Simulation summary

Calculations on orthorhombic Bi2Al4O9 (010) covered by tetragonal BaSrTi2O6 (100) [perovskite (110)] with r²SCAN+rVV10 yield a work of separation of 0.43 J/m² and an interface dipole of -0.35 eV. Calculations on cubic Cu3NbS4 (110) covered by cubic MgAu (110) with r²SCAN+rVV10 yield an interface dipole of -1.61 eV. Calculations on a TaN contact on Ge (111) with r²SCAN yield an interface energy of 0.84 J/m². With r²SCAN, we obtain for the 197Au Mössbauer parameters of Zn6AuPd (#12) a quadrupole splitting (Au) of -1.01 mm/s, a field gradient Vzz (Au) of -8.38 ×10²¹ V/m² and a field gradient's asymmetry (Au) of 0.93. With r²SCAN+rVV10 with HSE06 band edges, we obtain for cubic PbS (100) grown on cubic HfO2 (111) (remark: this method missed its lab check) a conduction offset (film less substrate) of -2.51 eV. Calculations on the 99Ru Mössbauer parameters of AgRuBa6 (#163) with r²SCAN yield an isomer shift against Ru metal (Ru) of 0.13 mm/s, a quadrupole coupling (Ru) of 0.01 mm/s, a field gradient Vzz (Ru) of 0.129 ×10²¹ V/m² and a field gradient's asymmetry (Ru) of 0.00. Calculations on β-ZnP2O6 with r²SCAN yield a vibrational free energy (600 K) of -8 meV/atom. With r²SCAN shifted to the HSE06 gap, we obtain for SnO (#19) an onset of direct absorption at 10 per μm of 2.39 eV. With r²SCAN, we obtain for Co2RhAl3 (P4/mmm) a Curie Weiss temperature of 46 K. Calculations on quadruple perovskite Fe4Cu3DyO12 (#204) (at 300 K) with r²SCAN+U yield a frequency below which heat is carried (50%) of 102 cm-1 and a frequency below which heat is carried (90%) of 360 cm-1. Calculations on the AlPO4 (10−12) (berlinite type)–Rh (111) interface with r²SCAN+rVV10 with HSE06 band edges yield an electron barrier of 3.36 eV. Calculations on La5O2NS4 (#12) with r²SCAN + SOC yield a undoped Seebeck coefficient (900 K) of -13 μV/K.